Simulation summary

PBEsol+DMFT gives NbIr7 (space group Fm-3m) a largest lasting magnetic moment of any d shell in the paramagnetic regime of 0.065 μB, a largest unscreened (instantaneous) d-shell local moment of 1.702 μB and a m*/m_band of 1.012.

r2SCAN predicts that ordered Mg1.5Cd1.5Pt2Au (space group I4/mmm) (remark: doubtful) has an alloy formation enthalpy from the P4/mmm parent compounds Mg3Pt2Au and Cd3Pt2Au of 1.384 meV per atom.

PBEsol gives Mg2ZnTe3 (space group P-3m1) an electronic density of states near the Fermi level (within about 0.2 eV) of 0.252 states/eV per atom.

HSE06 predicts that Cd2Al2O5 (space group R3m) has an electron effective mass m* of 0.31 mₑ.